First-principles data

r2SCAN predicts that Ti3TaNb4Ru8 [P4mm] (+0.5% biaxial strain in the (100) plane) (remark: doubtful) has a strain energy of 0.779 meV per atom.
PET-MAD-S 1.6 (machine-learned potential) predicts that KCu2TaSe4 [Ama2] (+2% biaxial strain in the (010) plane, other dimensions held) has a strain energy of 3.814 meV per atom and a mean in-plane stress σ∥ (positive = tensile) of 1.089 GPa.
PET-MAD-S 1.6 (machine-learned potential) predicts that Hf3NbTi2C6 [C2/m] (+0.5% biaxial strain in the (001) plane) has a strain energy of 0.884 meV per atom and a mean in-plane stress σ∥ (positive = tensile) of 2.473 GPa.
SevenNet-0 (machine-learned potential) gives LiNbO2S [Cc] (+1.5% biaxial strain in the (001) plane) a strain energy of 1.797 meV per atom and a mean in-plane stress σ∥ (positive = tensile) of 1.337 GPa.
MACE-MPA-0 (machine-learned potential) gives RhCuAl4 [I422] (-1% uniaxial strain along [110]) a strain energy of 0.822 meV per atom and a uniaxial stress (tension positive) of -1.716 GPa.
PET-OMat-S (machine-learned potential) predicts that corundum-type V2O3 [R-3c] (+1.5% uniaxial strain along [0001]) has a strain energy of 1.245 meV per atom and a uniaxial stress (tension positive) of 2.590 GPa.
PBEsol gives LiCd5O3F5 [R3m] (+1% biaxial strain in the (0001) plane, other dimensions held) a strain energy of 1.368 meV per atom and a mean in-plane stress σ∥ (positive = tensile) of 1.560 GPa.
PBEsol gives Y2ScInN4 [P2/m] (-1.5% biaxial strain in the (010) plane) a strain energy of 7.266 meV per atom and a mean in-plane stress σ∥ (positive = tensile) of -5.875 GPa.
SevenNet-0 (machine-learned potential) predicts that Sn2Sb2Se5 [Cm] (-2% uniaxial strain along [100]) has a strain energy of 1.234 meV per atom and a uniaxial stress (tension positive) of -0.679 GPa.
PET-MAD-S 1.6 (machine-learned potential) predicts that Ba4PbTi5O15 [P4/mmm] (+2.25% biaxial strain in the (001) plane, other dimensions held) has a strain energy of 15.12 meV per atom and a mean in-plane stress σ∥ (positive = tensile) of 8.061 GPa.
PBE gives La2YLuO6 [Pm] (-3% uniaxial strain along [001], other dimensions held) a strain energy of 10.14 meV per atom and a uniaxial stress (tension positive) of -7.062 GPa.
PBEsol gives a 2D slab of TiSn2S6 (+1.5% biaxial strain in its plane) a strain energy of 3.753 meV per atom and an avg. in-plane σ2D (tension > 0) of 1.248 N/m.
PET-OMat-S (machine-learned potential) predicts that Cr2WMoN4 [P3m1] (-3.6% biaxial strain in the (0001) plane) has a strain energy of 51.15 meV per atom and a mean in-plane stress σ∥ (positive = tensile) of -26.35 GPa.
PBE+D3(BJ) gives MoSeTe [P-3m1] (-3.6% biaxial strain in the (0001) plane) a strain energy of 36.40 meV per atom and a mean in-plane stress σ∥ (positive = tensile) of -7.774 GPa.
PET-OMAD-S (machine-learned potential) predicts that CaZrCd4Sb4 [P2/m] (-1.5% biaxial strain in the (001) plane) (remark: doubtful: it relaxed to a cell whose proportions differ from the given one's by over 8%) has a strain energy of 1.104 meV per atom and a mean in-plane stress σ∥ (positive = tensile) of -0.252 GPa.
PET-OMat-S (machine-learned potential) predicts that NiSi2 [Fm-3m] (+1.8% shear strain between [001] and [110]) has a strain energy of 0.605 meV per atom and a shear stress σs of 0.854 GPa.
MACE-MPA-0 (machine-learned potential) gives PtNiSi2 [Pmc2_1] (+2% uniaxial strain along [010]) a strain energy of 2.341 meV per atom and a uniaxial stress (tension positive) of 2.729 GPa.
rev-vdW-DF2 predicts that La2Ti2O7 [Cmc21] (-0.75% biaxial strain in the (001) plane) has a strain energy of 1.060 meV per atom and a mean in-plane stress σ∥ (positive = tensile) of -1.822 GPa.
vdW-DF-cx predicts that vacancy-ordered double perovskite Cs2SnCl6 (+2.4% biaxial strain in the (001) plane) has a strain energy of 2.058 meV per atom and a mean in-plane stress σ∥ (positive = tensile) of 0.408 GPa.
PBE+D3(BJ) gives AsNbO4 [Pmn21] (+2.4% uniaxial strain along [001], other dimensions held) a strain energy of 0.699 meV per atom and a uniaxial stress (tension positive) of 0.953 GPa.
PBEsol gives In2Ga3AlP6 [Cm] (+3% uniaxial strain along [010], other dimensions held) a strain energy of 7.969 meV per atom and a uniaxial stress (tension positive) of 3.835 GPa.
PBE predicts that HfZr3O8 [Amm2] (-2% biaxial strain in the (001) plane) has a strain energy of 16.82 meV per atom and a mean in-plane stress σ∥ (positive = tensile) of -11.69 GPa.
PBE gives GeSiO4 [P21] (+0.75% biaxial strain in the (001) plane) a strain energy of 0.070 meV per atom and a mean in-plane stress σ∥ (positive = tensile) of 0.372 GPa.
PBE predicts that ScCu2InO4 [P2/m] (+1% biaxial strain in the (001) plane) has a strain energy of 1.371 meV per atom and a mean in-plane stress σ∥ (positive = tensile) of 1.774 GPa.